DFT results

Cd4SSe2Te (space group P3m1) ((0001)-plane biaxial strain: -0.75%) was studied in r2SCAN, where its strain-induced change in total energy equals 1.060 meV atom⁻¹ and its average in-plane normal stress (+ tensile, − compressive) equals -0.619 GPa.
TaW3Si3Ge (space group Pmm2) was studied in PBE+SOC, where its DOS within ~0.2 eV of EF equals 0.498 states/eV per atom.